Simulation summary

rock salt Al0.75Sc0.25N with Ca on 2.08% of the cation sites and Si on 2.08% of the cation sites (stress-free, one quasi-random Al34Sc12SiCaN48 cell) was studied in DFT-LDA (remark: not checked against measurements), where its cell parameter a equals 4.151 angstrom.

An O atom (neighbours Ga at 1.81 Å (which has 4 O), Ga at 1.93 Å (5 O), Zn at 1.94 Å (4 O)) in non-crystalline Ga-Zn oxide of metal composition Ga:Zn = 1:1 (quenched sample no. 2, free of defects, convolved with a 1 eV broadening function, energies calibrated on the observed peak of ZnO) was studied in r2SCAN with half a core hole (remark: such values missed their lab check; a learned potential made the glass), where its X-ray absorption onset E_onset at the O K edge (0.25 Mb criterion) equals 532.42 eV, its O K-edge XAS centroid (528–548 eV) equals 539.22 eV, its location of the 1st of 3 maxima in the O K-edge absorption cross-section equals 534.8 eV, its energy of the 2nd of 3 peaks in the O K-edge XANES equals 537.4 eV and its hν at O K-edge XAS peak 3 of 3 equals 539.0 eV.

Within rev-vdW-DF2, a supported Sn3 cluster on low-cristobalite SiO2(101) covered with OSiMe3 at 2.4 groups/nm² and OH at 2.4 groups/nm² (lowest total energy among the structures sampled, no cluster-surface reaction) (remark: the same calculation in r2SCAN+rVV10 missed its lab check; an atom lies within the surface; may include a change of the surface itself; includes the cost of raising sunken adatoms to the surface) is found to have an energy released per atom when isolated adatoms aggregate into the cluster (positive if exothermic) of 1.41 eV and an energy required to detach a single atom from the cluster onto the bare surface as an isolated adatom of 2.32 eV.

Within PBEsol ΔSCF on r2SCAN+rVV10 geometries, an O atom (in OH; bonded to H, and to Ga of the surface) of reacted H2O (split into OH (on Ga) and H (on N)) on pristine GaN(10-10) (coverage 1.01 × 10¹⁴ cm⁻²) (remark: not checked against measurements; other products may be lower) is found to have a ΔE_B(O 1s) relative to O bound to 2 H in H2O(g) of -4.29 eV.

Within r2SCAN meta-GGA, an O atom (bonded to 1 In and 3 Ga; 3.71 Å from the defect) at interstitial H (charge +1; as a hydroxyl; nearest metals Ga at 2.3 Å, Zn at 2.3 Å, Ga at 2.4 Å, Ga at 2.5 Å and In at 2.8 Å) in amorphous mixed oxide of indium, gallium and zinc in the atomic proportions 1:4:1 (remark: not checked against measurements; a learned potential made the glass; without the cell's charged background, about 0.2 eV higher per unit of positive charge; with the core hole its sign may differ) is found to have an initial-state chemical shift of the O 1s binding energy from its mean in the defect-free film of -0.10 eV and an O 1s binding energy shift without final-state effects, relative to the same atom in the absence of the defect of 0.13 eV.

Within optB88-vdW//rev-vdW-DF2, the reaction SiFN(CH3)2* → N(CH3)2* + SiF* on Mo/Si-terminated tetragonal MoSi2(110) (remark: the same calculation in rev-vdW-DF2 missed its lab check) is found to have a forward barrier E_a,fwd, referenced to the adsorbed reactant of 0.88 eV.

A surface Ti atom (bonded to 4 O and F, and to I of the adsorbate; 1.7 Å below the adsorbate-free surface's top heavy atom) beside reacted SiH2I2 (split into FH2ISi (with F from the slab, with no bond to the surface) and I (on Ti)) on fluorinated anatase TiO2(101) slab with F densities of 5.2 nm⁻² (terminal) and 5.2 nm⁻² (bridging) (coverage 0.86 × 10¹⁴ cm⁻²) was studied in PBEsol ΔSCF on r2SCAN+rVV10 geometries (remark: its lab check passed, but had no case like this; its calibration, in a metal, may not carry over; other products may be lower; less sure, as electrons probably drifted into a level that the hole pulls down; less sure for a transition metal in a compound), where its Ti 2p3/2 core-level binding energy (CLBE, from the surface's pre-adsorption vacuum level, aligned to one measured peak) equals 464.37 eV.

An O atom (bonded to 1 In and 3 Zn; 3.73 Å from the defect) at two interstitial H from a split H2 (charge 0; as one H on metal and a hydroxyl; the metals nearest to either H are Zn at 1.7 Å, In at 2.1 Å, In at 2.6 Å, In at 2.8 Å and In at 2.9 Å) in non-crystalline In-Zn oxide of metal composition In:Zn = 2:1 was studied in HSE06 on r2SCAN geometries (remark: such values missed their lab check; a learned potential made the glass), where its C_Q(¹⁷O) equals -1.40 MHz.

Nb in place of one Ni atom in the top plane of the ferromagnetic Ni(100) surface was studied in rev-vdW-DF2 (remark: this method missed its lab check on pure metals), where its ΔE for host + Nb(s) → host with Nb replacing one Ni + Ni(s, ferromagnetic) equals -0.71 eV and its segregation energy ΔE_seg referenced to a like site 5.2 Å beneath the surface (negative values favour this site) equals 0.08 eV.

Sc-site Ti at the commensurate Al3Sc(111)/TaN(0001) heterointerface, with TaN in the WC structure type and N-terminated (1 solute per 0.87 nm², 1:4 surface unit cell match, twist angle 0°, TaN strain -1.6% and -1.6%) was studied in RPBE (remark: not checked against measurements; an idealized interface, with no sites tried inside the TaN), where its impurity segregation energy at the most favourable site with respect to a substitutional lattice site in bulk Al3Sc (negative = exothermic) equals 0.02 eV.

amorphous SiO2 with one added Au atom (midgap Fermi level) was studied in r2SCAN meta-GGA (remark: not checked against measurements; a learned potential made the glass), where its charge state with the lowest formation energy equals 1 e.

An ordered monolayer of the thiol C11H25NS (R-SH → RS* + H*, R = 11-aminoundecyl, H* on a surface anion) on clean AlN(10-10) (packing density 3.24 molecules/nm², 1 per supercell) was studied in rev-vdW-DF2 (remark: this kind of calculation missed its lab check; such changes were mostly too negative), where its WF shift vs. uncoated substrate (flat-band vacuum-level step) equals -1.82 eV.